Simulation summary

Formula, System, Functional, Remark, Al-F distance in the product between the atoms that were meant to bond [Å]
"AlN(0001), with OH on three in four of the top Al atoms and H2O on the rest", "etch step *Al + *OH + HF(g) + HF(g) → *Al-F + HF(g) + H2O(g) (HF turning OH into H2O, with a second HF as the proton's relay), 1.00 nm² cell", r²SCAN+rVV10, "other bonds change too; the polar slab has an unscreened field; the surface is metastable, as it has a lower form", 3.36